{"formula": "CaTiO₃(001) (Pnma)/GaAs(110) (F4̄3m) interface", "xc": "r2SCAN+rVV10 with HSE06 band edges", "valence-band offset (CaTiO₃ minus GaAs) [eV]": -3.66, "conduction-band offset (CaTiO₃ minus GaAs) [eV]": -1.04}
{"formula": "Rb₂O(110) (Fm3̄m)/Na₂HgO₂(110) (I4/mmm) interface", "xc": "r2SCAN+rVV10 with HSE06 band edges", "valence-band offset (Rb₂O minus Na₂HgO₂) [eV]": 1.60, "conduction-band offset (Rb₂O minus Na₂HgO₂) [eV]": 1.56}
{"formula": "KBr(110) (Fm3̄m)/KNdTe₂(101̄4) (R3̄m) interface, coincidence cell 2", "xc": "r2SCAN+rVV10 with HSE06 band edges", "remark": "4f levels left out", "valence-band offset (KBr minus KNdTe₂) [eV]": -2.62, "conduction-band offset (KBr minus KNdTe₂) [eV]": 1.31}
{"formula": "SrF₂(110) (Fm3̄m)/AlF₃(101̄4) (R3̄c) interface, coincidence cell 3", "xc": "r2SCAN+rVV10 with HSE06 band edges", "valence-band offset (SrF₂ minus AlF₃) [eV]": 2.76, "conduction-band offset (SrF₂ minus AlF₃) [eV]": 1.09}
{"formula": "BaTe(100) (Fm3̄m)/SrTiO₃(100) (Pm3̄m) interface", "xc": "r2SCAN+rVV10 with HSE06 band edges", "valence-band offset (BaTe minus SrTiO₃) [eV]": 2.61, "conduction-band offset (BaTe minus SrTiO₃) [eV]": 1.32}
{"formula": "LiZnP(110) (F4̄3m)/AlAs(110) (F4̄3m) interface", "xc": "r2SCAN+rVV10 with HSE06 band edges", "valence-band offset (LiZnP minus AlAs) [eV]": 0.397, "conduction-band offset (LiZnP minus AlAs) [eV]": 0.269}
{"formula": "CsBr(110) (Pm3̄m)/CdSe(110) (F4̄3m) interface", "xc": "r2SCAN+rVV10 with HSE06 band edges", "valence-band offset (CsBr minus CdSe) [eV]": -2.03, "conduction-band offset (CsBr minus CdSe) [eV]": 2.14}
{"formula": "CdSe(110) (F4̄3m)/LuPO₄(100) (I4₁/amd) interface", "xc": "r2SCAN+rVV10 with HSE06 band edges", "valence-band offset (CdSe minus LuPO₄) [eV]": 2.81, "conduction-band offset (CdSe minus LuPO₄) [eV]": -4.09}
{"formula": "Fd-3m La2Zr2O7(110) on Pnma YAlO3(001)", "xc": "r2SCAN+rVV10 with HSE06 band edges", "valence-band offset (La₂Zr₂O₇ minus YAlO₃) [eV]": 0.827, "conduction-band offset (La₂Zr₂O₇ minus YAlO₃) [eV]": -0.982}
{"formula": "P4/nmm SnO(001) on P-4m2 InGaP2(100) [zincblende (110)]", "xc": "r2SCAN+rVV10 with HSE06 band edges", "valence-band offset (SnO minus InGaP₂) [eV]": 0.261, "conduction-band offset (SnO minus InGaP₂) [eV]": -1.28}
{"formula": "Al₂O₃(100) (C2/m)/BaSrTi₂O₆(110) (I4mm) [perovskite (100)] interface", "xc": "r2SCAN+rVV10 with HSE06 band edges", "valence-band offset (Al₂O₃ minus BaSrTi₂O₆) [eV]": -0.0474, "conduction-band offset (Al₂O₃ minus BaSrTi₂O₆) [eV]": 3.29}
{"formula": "Pnma SnS(100) on Pbcm TlF(100)", "xc": "r2SCAN+rVV10 with HSE06 band edges", "valence-band offset (SnS minus TlF) [eV]": 1.52, "conduction-band offset (SnS minus TlF) [eV]": -0.742}